With DFT-r2SCAN, we obtain for monoclinic zirconium dioxide (space group P2_1/c, no. 14) (remark: doubtful: it includes the strain energy of another functional's geometry) an energy of formation of -3.8 eV per atom. Experiment gives it a formation enthalpy of -1100.6 kJ/mol (monoclinic, 298 K).

Calculations on CeLaH4 (space group R-3m) with DFT-PBE (remark: doubtful: it includes the strain energy of another functional's geometry) yield an energy of formation of -0.6 eV per atom.

With optB88-vdW, we obtain for Cs2TiBrI2Cl3 (space group Cm, no. 8) an energy of formation of -1.9 eV per atom.

With MACE-MPA-0 (machine-learned potential), we obtain for Al3In2GaN6 (space group P1) an energy of formation of -0.8 eV per atom.

With rev-vdW-DF2, we obtain for Hf2TiC3 (space group I4/mmm, no. 139) (remark: doubtful: it includes the strain energy of another functional's geometry) an energy of formation of -1.0 eV per atom.

With DFT-r2SCAN, we obtain for ordered Sc0.75Al0.25N (space group Pm-3m, no. 221) an energy of formation of -1.9 eV per atom.

With DFT-PBEsol, we obtain for PtNiSi2 (space group Pmn2_1, no. 31) an energy of formation of -0.7 eV per atom.

With DFT-PBE, we obtain for Cd2MnS3 (space group P3m1) (remark: not the ground state) an energy of formation of -0.6 eV per atom.

With PET-MAD-S 1.6 (machine-learned potential), we obtain for a two-dimensional (2D) nanosheet of α-silver difluoride (space group Pbca, no. 61) (thickness 1 layer) (remark: doubtful: it includes the strain energy of another functional's geometry) an energy of formation of -1.2 eV per atom.

Calculations on ordered Sn0.4Si0.6C (space group P3m1, no. 156) with AM05 (remark: doubtful: it includes the strain energy of another functional's geometry) yield an energy of formation of 0.3 eV per atom.

Calculations on HfV2TiO8 (space group Pmmm) with DFT-PBEsol yield an energy of formation of -2.8 eV per atom.

Calculations on Mo3ReS4Te4 (space group Pm, no. 6) with DFT-PBEsol (remark: doubtful: it includes the strain energy of another functional's geometry) yield an energy of formation of -0.5 eV per atom.

Calculations on a two-dimensional (2D) nanosheet of HgGeBr6 with DFT-PBEsol yield an energy of formation of -0.6 eV per atom.

Calculations on ZrWC2 (space group P-6m2, no. 187) with DFT (LDA) (remark: doubtful: it includes the strain energy of another functional's geometry) yield an energy of formation of -0.5 eV per atom.

Calculations on Ag2Tl2AsCl (space group Pmn2_1, no. 31) with SevenNet-0 (machine-learned potential) yield an energy of formation of -0.3 eV per atom.

With PET-OMat-S (machine-learned potential), we obtain for B8As4BiSb3 (space group I-4m2, no. 119) an energy of formation of 0.3 eV per atom.

Calculations on PbSnSe2Te (space group R3m, no. 160) with r2SCAN+rVV10 yield an energy of formation of -0.4 eV per atom.

Calculations on ordered GaTe0.5Se0.5 (space group P-3m1, no. 164) with DFT (LDA) (remark: doubtful: it includes the strain energy of another functional's geometry) yield an energy of formation of -0.4 eV per atom.

With MACE-MPA-0 (machine-learned potential), we obtain for InGa2AlO6 (space group Cm, no. 8) an energy of formation of -2.2 eV per atom.

Calculations on La2Ru6Si3Ge (space group P-6m2, no. 187) with PET-OMAD-S (machine-learned potential) yield an energy of formation of -0.6 eV per atom.

Calculations on TaNbWCo9 (space group R3m) with RPBE (remark: doubtful: it includes the strain energy of another functional's geometry) yield an energy of formation of -0.1 eV per atom.

Calculations on HfMoAs2 (space group Imm2, no. 44) with DFT-r2SCAN (remark: doubtful: it includes the strain energy of another functional's geometry) yield an energy of formation of -0.7 eV per atom.

With DFT (LDA), we obtain for YInAlN3 (space group Cm, no. 8) (remark: doubtful: it includes the strain energy of another functional's geometry) an energy of formation of -1.1 eV per atom.

Calculations on ordered PdTe0.25Se1.75 (space group R3, no. 146) with DFT-PBEsol yield an energy of formation of -0.3 eV per atom.